Simulation summary

Q: What does r2SCAN give for ZnSnF6 (R-3)?
A: The bulk elastic modulus is 26 GPa.

Q: What does r2SCAN give for Cs2HgCdF6 (Fm-3m)?
A: The bulk elastic modulus is 63 GPa.

Task: estimate the r2SCAN+U result for Ag4Ni2(TeO6)(TeO3) (Cm).
Answer: bulk elastic modulus 60 GPa

Task: estimate the r2SCAN result for Zn2SnSiAs4 (I-4).
Answer: bulk elastic modulus 69 GPa

Task: estimate the r2SCAN+rVV10 result for In5S5Br (Pmn21).
Answer: bulk elastic modulus 42 GPa

Q: What does r2SCAN give for Ba3Be4Si4B4O21 (Pmn21)?
A: The bulk elastic modulus is 118 GPa.

Q: What does r2SCAN give for IrPdIn2 (P4/mmm)?
A: The bulk elastic modulus is 162 GPa.

Q: What does r2SCAN give for CrTiNbO6 (P-421m)?
A: The bulk elastic modulus is 221 GPa.

Task: estimate the r2SCAN result for Ca6Mg2O (Fm-3m).
Answer: bulk elastic modulus 30 GPa

Q: What does r2SCAN give for Ba2Pd3O8 (R-3m)?
A: The bulk elastic modulus is 111 GPa.

Q: What does r2SCAN give for Ca2SnGeO6 (R3)?
A: The bulk elastic modulus is 147 GPa.

Q: What does r2SCAN give for BaGa3AlThN6 (P1)?
A: The bulk elastic modulus is 141 GPa.

Q: What does r2SCAN give for Zr3TiBe2B6 (P6/mmm)?
A: The bulk elastic modulus is 206 GPa.

Q: What does r2SCAN+U give for MnFe2TiO6 (R3)?
A: The bulk elastic modulus is 195 GPa.

Q: What does r2SCAN give for Zr3TiN4 (R-3m)?
A: The bulk elastic modulus is 266 GPa.

Q: What does r2SCAN+rVV10 give for BPH2 (P3m1)?
A: The bulk elastic modulus is 41 GPa.